Simulation summary

amorphous In–Y mixed oxide, In:Y = 5:1 in at.% by r2SCAN meta-GGA (remark: a learned potential made the glass; not checked against measurements) => share of linked metal-oxygen polyhedra that share a corner 64 %, share of linked metal-oxygen polyhedra that share an edge 33 %, share of linked metal-oxygen polyhedra that share a face 3 %
amorphous Sn–Zn mixed oxide, Sn:Zn = 1:1 in at.% by r2SCAN meta-GGA (remark: a learned potential made the glass; not checked against measurements) => share of linked metal-oxygen polyhedra that share a corner 76 %, share of linked metal-oxygen polyhedra that share an edge 23 %, share of linked metal-oxygen polyhedra that share a face 1 %